r2SCAN gives the point defect Sn_{In} in rhombohedral Al4InAsSb4 (R3m) (substituted fraction x = 1/4) a lattice parameter along the a axis of 4.353 Å, a c-axis length of 53.59 Å, an average distance from the dopant site to its 4 nearest neighbors of 2.834 Å and a per-atom volume change ΔV/V0 of 0.465 %. PET-OMat-S (machine-learned potential) gives the point defect Ti_{Ag} in α-GaAgO2 (R-3m) (substituted fraction x = 1/7) a substitution energy of -0.78 eV. PBEsol gives In2AlP3 (C2221) a calculated maximum gap around the Fermi energy of 1.348 eV and a calculated energy of the lowest unoccupied state relative to the highest occupied state of 1.348 eV. mBEEF predicts that a 2D slab of monoclinic Ga3In3SeTe5 (Cm) (layer count 1) (remark: doubtful: it includes the strain energy of another functional's geometry) has a formation energy of -0.41 eV/atom. HISS gives the (100) surface of Ga4AlN3P2 (C2) (11.5 Å film) (remark: doubtful: it includes the strain energy of another functional's geometry) a surface energy γ of 2.31 J/m². PBEsol+DMFT predicts that the point defect Fe_{Ti} (q = 0) in cubic Ti-Nb-Fe compound TiNbFe4 (F-43m) (periodic cell with 24 atoms) has a highest long-lived on-site d-electron moment in the paramagnetic (PM) phase of 2.221 μB and a maximum instantaneous local moment of a d shell of 2.592 μB. optB88-vdW predicts that the (110) face of tetragonal calcium tin sulfide CaSn2S3 (I4/mmm) (8.6 Å thick) has a surface energy γ of 0.51 J/m². PET-MAD-S 1.6 (machine-learned potential) predicts that a neutral Ru vacancy in Zr2RuGa8 (P4/mmm) (44-atom cell, from the pure elements) has a defect formation enthalpy ΔHf of 1.26 eV.